Calculated properties

(2×1) Si0.5Ge0.5(100) with one chlorine atom chemisorbed on each atom of the surface dimers, etch step (*Si)2GeCl2 + HCl(g) → (*Si)GeCl3 + *SiH (HCl breaking the Ge-Si back bond; once the site has reacted with 1 HCl), Ge center, neighbors before reaction Cl (2.17 Å), Cl (2.19 Å), Si (2.41 Å) and Si (2.43 Å), scission of the 2.43 Å bond, 1.22 nm² cell by transition-state theory on HSE06-D3(BJ)//r2SCAN+rVV10 with a CCSD(T) cluster correction (remark: r2SCAN+rVV10 missed its lab check on barriers; includes the strain of a crowded layer; one random arrangement of the alloy) => log10 reaction rate (s⁻¹ per free site, from gas, 1 Torr, 25 °C) -32.2, log10 reaction rate (s⁻¹ per free site, from gas, 1 Torr, 250 °C) -17.2, log10 reaction rate (s⁻¹ per free site, from gas, 1 Torr, 600 °C) -9.1, log₁₀[k(25 °C)/s⁻¹] for reaction from the adsorbed complex -26.1, log₁₀[k(250 °C)/s⁻¹] for reaction from the adsorbed complex -10.1
amorphous SiO2 with 4.1 OH per nm², etch step (*O)SiF3 + Cl2(g) → *OCl + SiClF3(g) (Cl2 breaking the last Si-O back bond; once the site has reacted with 1 HF), at the Si that starts bonded to F at 1.56, F at 1.57, F at 1.58 and O at 1.59 Å, whose 1.59 Å bond breaks, 1.45 nm² cell by transition-state theory on HSE06-D3(BJ)//r2SCAN+rVV10 (remark: r2SCAN+rVV10 missed its lab check on barriers; a lower path may exist; one patch of a glass that a learned potential made; one site of one small amorphous model; the surface is metastable, as it has a lower form) => log10 reaction rate (s⁻¹ per free site, from gas, 1 Torr, 25 °C) -56.0, log10 reaction rate (s⁻¹ per free site, from gas, 1 Torr, 250 °C) -31.2, log10 reaction rate (s⁻¹ per free site, from gas, 1 Torr, 600 °C) -17.8, log₁₀[k(25 °C)/s⁻¹] for reaction from the adsorbed complex -51.3, log₁₀[k(250 °C)/s⁻¹] for reaction from the adsorbed complex -24.3, log₁₀[k(600 °C)/s⁻¹] for reaction from the adsorbed complex -9.9
hydrogen-passivated germanium (001) surface with 2×1 periodicity, reaction SiH2Cl2(g) + H* → SiH2Cl* + HCl(g) (exchange with a surface group; the molecule's Si atom gives one of its own H atoms to the leaving group, and takes the surface's) at a surface Sn atom next to Ge, lateral cell area of 2.56 nm² by transition-state theory on ωB97M-V//r2SCAN+rVV10 with a CCSD(T) cluster correction (remark: not checked against measurements) => base-10 logarithm of the per-site rate (s⁻¹, per free site) of barrier crossing from the gas at 1 Torr and 300 °C -11.2, base-10 logarithm of the per-site rate (s⁻¹, per free site) of barrier crossing from the gas at 1 Torr and 400 °C -9.1, base-10 logarithm of the per-site rate (s⁻¹, per free site) of barrier crossing from the gas at 1 Torr and 500 °C -7.5, lg(k/s⁻¹), adsorbed state → TS, at 300 °C -2.8, lg(k/s⁻¹), adsorbed state → TS, at 400 °C -0.4, lg(k/s⁻¹), adsorbed state → TS, at 500 °C 1.4
hydrogen-terminated germanium (110) with one Ge-H bond per top-layer atom, etch step (*Ge)(*GeH)2Ge• + CH3Cl(g) → (*Ge)(*GeH)2GeCl + CH3(g) (the dangling bond taking Cl from CH3Cl), 1.36 nm² slab model by transition-state theory on r2SCAN+rVV10 (remark: this method missed its lab check on barriers; semilocal DFT tends to lower or remove radicals' barriers) => log10 reaction rate (s⁻¹ per free site, from gas, 1 Torr, 25 °C) 0.7, log10 reaction rate (s⁻¹ per free site, from gas, 1 Torr, 250 °C) 2.0, log10 reaction rate (s⁻¹ per free site, from gas, 1 Torr, 600 °C) 3.0, log₁₀[k(25 °C)/s⁻¹] for reaction from the adsorbed complex 6.8, log₁₀[k(250 °C)/s⁻¹] for reaction from the adsorbed complex 9.2
hydrogen-terminated GaN(000-1) surface, reaction GeH4(g) + H* → GeH3* + H2(g) (exchange with a surface group; the molecule's Ge atom gives one of its own H atoms to the leaving group, and takes the surface's) at a surface N atom, 75% H coverage of the top-layer atoms, lateral cell area 1.05 nm² by transition-state theory on rev-vdW-DF2//r2SCAN+rVV10 (remark: not checked against measurements; a lower path may exist) => base-10 logarithm of the per-site rate (s⁻¹, per free site) of barrier crossing from the gas at 1 Torr and 700 °C -4.5, base-10 logarithm of the per-site rate (s⁻¹, per free site) of barrier crossing from the gas at 1 Torr and 900 °C -2.3, base-10 logarithm of the per-site rate (s⁻¹, per free site) of barrier crossing from the gas at 1 Torr and 1100 °C -0.8, base-10 logarithm of the rate constant (s⁻¹) at 700 °C, with an intermediate as the initial state 0.1, base-10 logarithm of the rate constant (s⁻¹) at 900 °C, with an intermediate as the initial state 2.5, base-10 logarithm of the rate constant (s⁻¹) at 1100 °C, with an intermediate as the initial state 4.3
clean InSb(110) surface, reaction Sb(CH3)3(g) → Sb(CH3)2* + CH3* (dissociative adsorption; Sb(CH3)2 goes to the Sb atom and CH3 to the In atom) at two bonded surface atoms (bare In and bare Sb), lateral cell area of 1.80 nm² by transition-state theory on rev-vdW-DF2//r2SCAN+rVV10 (remark: r2SCAN+rVV10 missed its lab check on barriers) => base-10 logarithm of the per-site rate (s⁻¹, per free site) of barrier crossing from the gas at 1 Torr and 300 °C -7.4, base-10 logarithm of the per-site rate (s⁻¹, per free site) of barrier crossing from the gas at 1 Torr and 400 °C -6.2, base-10 logarithm of the per-site rate (s⁻¹, per free site) of barrier crossing from the gas at 1 Torr and 500 °C -5.3, lg(k/s⁻¹), adsorbed state → TS, at 300 °C -1.7, lg(k/s⁻¹), adsorbed state → TS, at 400 °C 0.4, lg(k/s⁻¹), adsorbed state → TS, at 500 °C 1.9
(0001) surface of α-Al2O3, hydroxylated with 15.3 bridging OH per nm², reaction O-Al(iBu)2* + H2O → O-Al(iBu)(OH)* + isobutane (co-reactant's ligand exchange; following O-H* + Al(iBu)3 → O-Al(iBu)2* + isobutane; the grafted Al is bonded to one O and one OH of the surface), lateral cell size 1.37 nm² by transition-state theory on rev-vdW-DF2//r2SCAN+rVV10 (remark: r2SCAN+rVV10 missed its lab check on barriers) => log10 reaction rate (s⁻¹ per free site, from the gas, 1 Torr, 100 °C) 0.1, log10 reaction rate (s⁻¹ per free site, from the gas, 1 Torr, 200 °C) 0.5, log10 reaction rate (s⁻¹ per free site, from the gas, 1 Torr, 300 °C) 0.8, log10 reaction rate (s⁻¹ per free site, from the gas, 1 Torr, 400 °C) 1.0, log10(k_f/s⁻¹) at 100 °C starting from the adsorbed pre-reaction complex 2.2, log10(k_f/s⁻¹) at 200 °C starting from the adsorbed pre-reaction complex 4.3
(110) surface of diamond covered with hydrogen except at the reaction site, reaction PH3(g) → PH2* + H* (dissociative adsorption) at two bonded surface atoms (bare C and bare C), lateral cell area of 1.07 nm² by transition-state theory on r2SCAN+rVV10 (remark: this method missed its lab check on barriers) => base-10 logarithm of the per-site rate (s⁻¹, per free site) of barrier crossing from the gas at 1 Torr and 700 °C 3.9, base-10 logarithm of the per-site rate (s⁻¹, per free site) of barrier crossing from the gas at 1 Torr and 900 °C 4.0, base-10 logarithm of the per-site rate (s⁻¹, per free site) of barrier crossing from the gas at 1 Torr and 1100 °C 4.1
bare rutile SnO2(110), etch step CF4(g) → CF3 (on 1 O) + F (on 1 Sn) (CF4 breaking its C-F bond), 1.29 nm² cell by transition-state theory on r2SCAN+rVV10 (remark: not checked against measurements; sensitive to the slab's thickness) => log10 reaction rate (s⁻¹ per free site, from gas, 1 Torr, 25 °C) -21.6, log10 reaction rate (s⁻¹ per free site, from gas, 1 Torr, 250 °C) -11.3, log10 reaction rate (s⁻¹ per free site, from gas, 1 Torr, 600 °C) -5.7, log₁₀[k(25 °C)/s⁻¹] for reaction from the adsorbed complex -18.7, log₁₀[k(250 °C)/s⁻¹] for reaction from the adsorbed complex -5.5, log₁₀[k(600 °C)/s⁻¹] for reaction from the adsorbed complex 1.6
stepped 4H-SiC(0001) surface with bilayer steps, H-terminated except at the reaction site, reaction H(g) + CH3* → CH4(g) (abstraction by a radical) at a surface C atom at a step's edge, H on an adjacent C, 2.62 nm² surface cell by transition-state theory on RPBE//r2SCAN+rVV10 (remark: r2SCAN+rVV10 missed its lab check on barriers) => base-10 logarithm of the per-site rate (s⁻¹, per free site) of barrier crossing from the gas at 1 Torr and 1100 °C 1.9, base-10 logarithm of the per-site rate (s⁻¹, per free site) of barrier crossing from the gas at 1 Torr and 1350 °C 2.4, base-10 logarithm of the per-site rate (s⁻¹, per free site) of barrier crossing from the gas at 1 Torr and 1600 °C 2.9
fluorinated (110) surface of rutile TiO2 carrying 5.2 F/nm² in terminal positions and 5.2 F/nm² in bridging positions, etch step *TiF + HCl(g) → *TiF-Cl + H (on 1 O) (HCl splitting its H-Cl bond), A = 1.15 nm² per surface cell by transition-state theory on ωB97M-V//r2SCAN+rVV10 (remark: not checked against measurements; sensitive to the slab's thickness; the surface is metastable, as it has a lower form) => log10 of the rate per empty site in s⁻¹ for gas-phase reactant at 1 Torr crossing the barrier at 25 °C -24.5, log10 of the rate per empty site in s⁻¹ for gas-phase reactant at 1 Torr crossing the barrier at 250 °C -13.0, log10 of the rate per empty site in s⁻¹ for gas-phase reactant at 1 Torr crossing the barrier at 600 °C -6.8, log10 of the rate coefficient in s⁻¹ for crossing the activation barrier from the adsorbed state, 25 °C -18.5, log10 of the rate coefficient in s⁻¹ for crossing the activation barrier from the adsorbed state, 250 °C -5.9
HfF4(100) surface, ligand transfer F* + HBr → Br* + HF, which hands Br to a top Hf atom (originally bonded to 6 F), A = 1.52 nm² per surface cell by transition-state theory on HSE06-D3(BJ)//r2SCAN+rVV10 (remark: r2SCAN+rVV10 missed its lab check on barriers; a lower path may exist; the products lie above the transition state) => log10 of the rate per empty site in s⁻¹ for gas-phase reactant at 1 Torr crossing the barrier at 150 °C 2.1, log10 of the rate per empty site in s⁻¹ for gas-phase reactant at 1 Torr crossing the barrier at 250 °C 2.1, log10 of the rate per empty site in s⁻¹ for gas-phase reactant at 1 Torr crossing the barrier at 350 °C 2.1, log10 of the rate coefficient in s⁻¹ for crossing the activation barrier from the adsorbed state, 150 °C 6.2, log10 of the rate coefficient in s⁻¹ for crossing the activation barrier from the adsorbed state, 250 °C 7.4, log10 of the rate coefficient in s⁻¹ for crossing the activation barrier from the adsorbed state, 350 °C 8.3
hydrogen-terminated silicon (110) with one Si-H bond per top-layer atom, etch step Br2(g) → Br (held as an anion, near the surface but with no covalent bond to it) + Br (on a further Si and its neighbour Si), with the surface's Si-Si parted (the first reaction of Br2 near the Si-Si chain bond of (*Si)(*SiH)2SiBr), 1.25 nm² slab model by transition-state theory on r2SCAN+rVV10 (remark: this method missed its lab check on barriers; a lower path may exist; another bond may react more easily) => log10 reaction rate (s⁻¹ per free site, from gas, 1 Torr, 25 °C) -6.5, log10 reaction rate (s⁻¹ per free site, from gas, 1 Torr, 250 °C) -2.8, log10 reaction rate (s⁻¹ per free site, from gas, 1 Torr, 600 °C) -0.7, log₁₀[k(25 °C)/s⁻¹] for reaction from the adsorbed complex -1.2, log₁₀[k(250 °C)/s⁻¹] for reaction from the adsorbed complex 4.6, log₁₀[k(600 °C)/s⁻¹] for reaction from the adsorbed complex 7.6
otherwise clean AlN(11-20), reaction N2H4(g) + H* → N2H3* + H2(g) (exchange with a surface group; the molecule's H atom bonds to the surface group's H atom, and the rest of the molecule stays on the surface) at a surface Al atom, 1.07 nm² cell by transition-state theory on r2SCAN+rVV10 (remark: not checked against measurements; the barrier may be largely the molecule's release from another site) => log10 reaction rate (s⁻¹ per free site, from the gas, 1 Torr, 1600 °C) 4.5, log10(k_f/s⁻¹) at 1100 °C starting from the adsorbed pre-reaction complex 8.9, log10(k_f/s⁻¹) at 1350 °C starting from the adsorbed pre-reaction complex 9.7, log10(k_f/s⁻¹) at 1600 °C starting from the adsorbed pre-reaction complex 10.3
LiF(100) surface, ligand transfer F* + HBr → Br* + HF, which hands Br to a top Li atom (originally bonded to 5 F), A = 1.18 nm² per surface cell by transition-state theory on rev-vdW-DF2//r2SCAN+rVV10 (remark: r2SCAN+rVV10 missed its lab check on barriers; a lower path may exist; the saddle may be that of another motion) => log10 of the rate per empty site in s⁻¹ for gas-phase reactant at 1 Torr crossing the barrier at 150 °C -4.2, log10 of the rate per empty site in s⁻¹ for gas-phase reactant at 1 Torr crossing the barrier at 250 °C -2.8, log10 of the rate per empty site in s⁻¹ for gas-phase reactant at 1 Torr crossing the barrier at 350 °C -1.9, log10 of the rate coefficient in s⁻¹ for crossing the activation barrier from the adsorbed state, 150 °C 3.1, log10 of the rate coefficient in s⁻¹ for crossing the activation barrier from the adsorbed state, 250 °C 4.9, log10 of the rate coefficient in s⁻¹ for crossing the activation barrier from the adsorbed state, 350 °C 6.2
GaAs(110) surface without adsorbates, reaction H2O → OH* + H* (dissociative adsorption), lateral cell area of 1.35 nm² by transition-state theory on ωB97M-V//r2SCAN+rVV10 (remark: r2SCAN+rVV10 missed its lab check on barriers) => base-10 logarithm of the per-site rate (s⁻¹, per free site) of barrier crossing from the gas at 1 Torr and 200 °C -4.9, base-10 logarithm of the per-site rate (s⁻¹, per free site) of barrier crossing from the gas at 1 Torr and 300 °C -3.6, base-10 logarithm of the per-site rate (s⁻¹, per free site) of barrier crossing from the gas at 1 Torr and 400 °C -2.7, lg(k/s⁻¹), adsorbed state → TS, at 100 °C -7.8, lg(k/s⁻¹), adsorbed state → TS, at 200 °C -3.4, lg(k/s⁻¹), adsorbed state → TS, at 300 °C -0.6
pristine Pd(111) surface, reaction H2O → OH* + H* (dissociative adsorption), lateral cell area of 1.05 nm² by transition-state theory on r2SCAN+rVV10 (remark: this method missed its lab check on barriers; r2SCAN+rVV10's magnetism here may be an artefact) => base-10 logarithm of the per-site rate (s⁻¹, per free site) of barrier crossing from the gas at 1 Torr and 100 °C -4.5, base-10 logarithm of the per-site rate (s⁻¹, per free site) of barrier crossing from the gas at 1 Torr and 200 °C -3.0, base-10 logarithm of the per-site rate (s⁻¹, per free site) of barrier crossing from the gas at 1 Torr and 300 °C -2.0, base-10 logarithm of the per-site rate (s⁻¹, per free site) of barrier crossing from the gas at 1 Torr and 400 °C -1.2, lg(k/s⁻¹), adsorbed state → TS, at 100 °C -1.7, lg(k/s⁻¹), adsorbed state → TS, at 200 °C 1.1
clean Sc2O3(111) slab with the bixbyite structure, ligand transfer O* + SO2Cl2 → O-SO2Cl* + Cl*, which hands Cl to a top Sc atom (originally bonded to 5 O), A = 1.67 nm² per surface cell by transition-state theory on RPBE//r2SCAN+rVV10 (remark: not checked against measurements; the ligand ends on another atom) => log10 of the rate per empty site in s⁻¹ for gas-phase reactant at 1 Torr crossing the barrier at 150 °C -12.9, log10 of the rate per empty site in s⁻¹ for gas-phase reactant at 1 Torr crossing the barrier at 250 °C -10.4, log10 of the rate per empty site in s⁻¹ for gas-phase reactant at 1 Torr crossing the barrier at 350 °C -8.7
β-phase Si3N4(0001) with surface group densities of 6.0 nm⁻² (NH2) and 6.0 nm⁻² (NH), reaction N-SiH(NMe2)2* + NH2 → N-SiH(NH2)(NMe2)* + NMe2 (ligand's substitution by a radical; following N-H* + SiH(NMe2)3 → N-SiH(NMe2)2* + HNMe2; the grafted Si is bonded to one NH of the surface), lateral cell area of 1.50 nm² by transition-state theory on HSE06-D3(BJ)//r2SCAN+rVV10 with a ωB97M-V cluster correction (remark: not checked against measurements; a barrierless path may exist) => base-10 logarithm of the per-site rate (s⁻¹, per free site) of barrier crossing from the gas at 1 Torr and 100 °C -0.9, base-10 logarithm of the per-site rate (s⁻¹, per free site) of barrier crossing from the gas at 1 Torr and 200 °C -0.3, base-10 logarithm of the per-site rate (s⁻¹, per free site) of barrier crossing from the gas at 1 Torr and 300 °C 0.1, base-10 logarithm of the per-site rate (s⁻¹, per free site) of barrier crossing from the gas at 1 Torr and 400 °C 0.4
(-111) surface of monoclinic HfO2, hydroxylated with 2.3 terminal and 2.3 bridging OH per nm², reaction O-H* + SiH3Me → O-SiH2Me* + H2 (first ligand exchange), lateral cell size 1.31 nm² by transition-state theory on rev-vdW-DF2//r2SCAN+rVV10 (remark: r2SCAN+rVV10 missed its lab check on barriers) => log10 reaction rate (s⁻¹ per free site, from the gas, 1 Torr, 100 °C) -2.3, log10 reaction rate (s⁻¹ per free site, from the gas, 1 Torr, 200 °C) -1.4, log10 reaction rate (s⁻¹ per free site, from the gas, 1 Torr, 300 °C) -0.8, log10 reaction rate (s⁻¹ per free site, from the gas, 1 Torr, 400 °C) -0.4, log10(k_f/s⁻¹) at 100 °C starting from the adsorbed pre-reaction complex 2.6, log10(k_f/s⁻¹) at 200 °C starting from the adsorbed pre-reaction complex 4.8
amorphous AlOF, ligand transfer F* + SiHCl(CH3)2 → H* + SiFCl(CH3)2, which hands H to a top Al atom (originally bonded to 4 F and 2 O), 1.39 nm² cell by transition-state theory on ωB97M-V//r2SCAN+rVV10 (remark: r2SCAN+rVV10 missed its lab check on barriers; a lower path may exist; one site of one small amorphous model; the barrier may be largely the molecule's release from another site; the starting site has a lower form) => log10 of the rate per empty site in s⁻¹ for gas-phase reactant at 1 Torr crossing the barrier at 150 °C -12.5, log10 of the rate per empty site in s⁻¹ for gas-phase reactant at 1 Torr crossing the barrier at 250 °C -10.1, log10 of the rate per empty site in s⁻¹ for gas-phase reactant at 1 Torr crossing the barrier at 350 °C -8.5, log10 of the rate coefficient in s⁻¹ for crossing the activation barrier from the adsorbed state, 150 °C -10.3, log10 of the rate coefficient in s⁻¹ for crossing the activation barrier from the adsorbed state, 250 °C -6.1, log10 of the rate coefficient in s⁻¹ for crossing the activation barrier from the adsorbed state, 350 °C -3.3
hydroxylated bixbyite In2O3(111), with 3.4 bridging OH per nm², reaction OH* + NH3 → NH2* + H2O (surface group's replacement), 1.78 nm² cell by transition-state theory on rev-vdW-DF2//r2SCAN+rVV10 (remark: not checked against measurements; the barrier may be largely the molecule's release from another site; the products lie above the transition state) => base-10 logarithm of the per-site rate (s⁻¹, per free site) of barrier crossing from the gas at 1 Torr and 200 °C 1.2, base-10 logarithm of the per-site rate (s⁻¹, per free site) of barrier crossing from the gas at 1 Torr and 300 °C 1.3, base-10 logarithm of the per-site rate (s⁻¹, per free site) of barrier crossing from the gas at 1 Torr and 400 °C 1.4, lg(k/s⁻¹), adsorbed state → TS, at 100 °C -0.2, lg(k/s⁻¹), adsorbed state → TS, at 200 °C 2.6, lg(k/s⁻¹), adsorbed state → TS, at 300 °C 4.3
amorphous InGaZnO4 with 6.9 OH per nm², reaction O-SiHCl2* + H2O → O-SiHCl(OH)* + HCl (co-reactant's ligand exchange; following O-H* + SiHCl3 → O-SiHCl2* + HCl; the grafted Si is bonded to one O of the surface), 1.16 nm² cell by transition-state theory on HSE06-D3(BJ)//r2SCAN+rVV10 (remark: r2SCAN+rVV10 missed its lab check on barriers; a higher saddle may lie on the way; a lower path may exist; one patch of a glass that a learned potential made) => base-10 logarithm of the per-site rate (s⁻¹, per free site) of barrier crossing from the gas at 1 Torr and 100 °C -6.2, base-10 logarithm of the per-site rate (s⁻¹, per free site) of barrier crossing from the gas at 1 Torr and 200 °C -4.7, base-10 logarithm of the per-site rate (s⁻¹, per free site) of barrier crossing from the gas at 1 Torr and 300 °C -3.7, base-10 logarithm of the per-site rate (s⁻¹, per free site) of barrier crossing from the gas at 1 Torr and 400 °C -3.0, lg(k/s⁻¹), adsorbed state → TS, at 100 °C -4.6, lg(k/s⁻¹), adsorbed state → TS, at 200 °C -1.1
clean InAs(111)B-2×2, reaction Sb(CH3)3(g) → Sb(CH3)2* + CH3* (dissociative adsorption) at two atoms of one trimer (bare As and bare As), 1.92 nm² cell by transition-state theory on r2SCAN+rVV10 (remark: this method missed its lab check on barriers) => base-10 logarithm of the per-site rate (s⁻¹, per free site) of barrier crossing from the gas at 1 Torr and 400 °C -10.4, base-10 logarithm of the per-site rate (s⁻¹, per free site) of barrier crossing from the gas at 1 Torr and 550 °C -7.7, base-10 logarithm of the per-site rate (s⁻¹, per free site) of barrier crossing from the gas at 1 Torr and 700 °C -5.9, lg(k/s⁻¹), adsorbed state → TS, at 400 °C -2.8, lg(k/s⁻¹), adsorbed state → TS, at 550 °C 0.5, lg(k/s⁻¹), adsorbed state → TS, at 700 °C 2.7